Calculated properties

Within HSE, monoclinic MgTa2O6 (C2/m) is found to have a mean distance from the Ta site to its 5 nearest neighbours of 1.957 Å.
Within GGA-PBEsol, monoclinic PbTa2O6 (C2/m) is found to have a mean distance from the Ta site to its 5 nearest neighbours of 1.977 Å.